Computed values

When Ti3RhNi2 (P4/mmm, tetragonal) is calculated with DFT (PBEsol), the cell volume per atom is 13.6 A^3/atom.
We ran r2SCAN+rVV10 on Ga3B2As5 (R3m, rhombohedral) and found that its cell volume per atom is 18.9 A^3/atom.
We ran AM05 on AgNi2Cu3 (P6/mmm, hexagonal) and found that its N(E) within ~0.2 eV of EF is 0.636 states/eV per atom.
When TiNbSi (P4/nmm) is calculated with MS2, the calculated bandgap is 0.00 eV.
We ran vdW-DF3-opt1 on Hf5Ru3 (P4/mmm) and found that its N(E) within ~0.2 eV of EF is 0.663 states/eV per atom.
When HfV2TaC4 (Pmm2, orthorhombic) is calculated with DFT (r2SCAN), the formation energy from the elements is -0.69 eV atom⁻¹.
We ran MACE-MPA-0 (machine-learned potential) on Ag2ZnGa (Cmmm, orthorhombic) (remark: without LO-TO splitting) and found that its highest optical phonon frequency at Γ is 159 1/cm.
When Ba2ZnO2Br2 (C2/m, monoclinic) is calculated with OFR2, the cell volume per atom is 24.1 A^3/atom.
We ran DFT (PBEsol) on hexagonal close-packed Ni (remark: without LO-TO splitting) and found that its highest optical phonon frequency at Γ is 307 1/cm.
We ran DFT-LDA on 1T-TiSe2 (P-3m1) and found that its N(E) within ~0.2 eV of EF is 0.342 states/eV per atom and its mean Fermi speed is 4.445 10⁵ m/s.
We ran optB88-vdW on WC2 (R-3m, rhombohedral) and found that its N(E) within ~0.2 eV of EF is 0.250 states/eV per atom.
We ran hybrid DFT (HSE06) on Rh2NiAl (P4/mmm, tetragonal) and found that its ΘD (elastic) is 485.1 K.
When Ta3Mo2Co (P4/mmm, tetragonal) is calculated with hybrid DFT (HSE06), the compression modulus is 239 GPa.
When Cs2KRbCa4Sb4 (I4mm, tetragonal) (uniaxial strain ∥ [100]: -1.5%) is calculated with AK13, the relative permittivity εr (electronic contribution, averaged over directions) is 4.788 and the directionally averaged long-wavelength refractive index is 2.188.
When BeMg4Se5 (I-4) (on the lattice of BeCd4Se5) is calculated with DFT (r2SCAN), the total (electronic + ionic) dielectric constant is 7.7.
We ran DFT (r2SCAN) on Lu2Mg (P63/mmc) and found that its N(E) within ~0.2 eV of EF is 1.035 states/eV per atom, its direction-averaged ωp is 2.107 eV, its bare in-plane plasma frequency ωp,ab is 2.125 eV, its unscreened plasma frequency along c is 2.071 eV, its ⟨ρλ⟩ (orientational average) is 30.85 10⁻¹⁶ Ω m² and its product of resistivity and electron mean free path in the ab plane is 30.28 10⁻¹⁶ Ω m².
We ran DFT (r2SCAN) on SnGeSi (P3m1) and found that its cell volume per atom is 25.7 A^3/atom.
We ran DFT (r2SCAN) on ordered GaAs0.8P0.2 (Imm2, orthorhombic) and found that its cell volume per atom is 22.2 A^3/atom.
When ZnSiN2 (I-42d, tetragonal) is calculated with TASK, the hole conductivity effective mass (directional harmonic mean) is 1.217 m_e.
When ZrTiMoLi (F-43m, cubic) is calculated with DFT (PBEsol), the compression modulus is 119 GPa.
We ran DFT (PBEsol) on HfTiCu4In2 (P4/mmm, tetragonal) and found that its cell volume per atom is 15.2 A^3/atom.
When GaSb (strained +6.75% in shear between [110] and [001]) is calculated with MACE-MPA-0 (machine-learned potential), the E(ε) − E(0) is 15.13 meV/atom and the shear stress τ is 2.387 GPa.
We ran DFT (r2SCAN) on Cd5MgSSe5 (R3) and found that its hole conductivity effective mass (directional harmonic mean) is 0.348 m_e.
When Pt2CuIn (I4/mmm, tetragonal) is calculated with hybrid DFT (HSE06) (remark: doubtful: it includes the strain energy of another functional's geometry), the formation energy from the elements is -0.54 eV atom⁻¹.
When ZrCoZn (Cmcm, orthorhombic) (uniaxial strain ∥ [001]: +0.8%) is calculated with DFT (PBEsol), the cell volume per atom is 14.9 A^3/atom.
We ran SCAN on CdPbBi2 (I-42d, tetragonal) (remark: doubtful: it includes the strain energy of another functional's geometry) and found that its formation energy from the elements is 0.07 eV atom⁻¹.
Experimentally, AlSb (F-43m) has a smallest direct gap of 2.3 eV (300 K). We ran hybrid DFT (HSE06) on AlSb (P4_2/mnm, tetragonal) and found that its calculated min. direct gap is 1.561 eV.
We ran DFT (PBEsol) on Ag3VSSe3 (R3m, rhombohedral) and found that its compression modulus is 27 GPa.
When Ni3C (R-3c, rhombohedral) (+2% (10-10) biaxial strain, out-of-plane dimension fixed) is calculated with SG4, the N(E) within ~0.2 eV of EF is 0.670 states/eV per atom, the E(ε) − E(0) is 10.80 meV/atom and the average in-plane stress (tensile positive) is 8.696 GPa.
When ScSbSe (P4/nmm) is calculated with DFT (PBEsol), the compression modulus is 62 GPa.
We ran SevenNet-0 (machine-learned potential) on Tl3GaP4 (Pm) (remark: without LO-TO splitting) and found that its highest optical phonon frequency at Γ is 288 1/cm.
When KLiZnTe2 (I-4m2, tetragonal) is calculated with DFT (r2SCAN), the conduction-band effective mass is 0.20 m_e.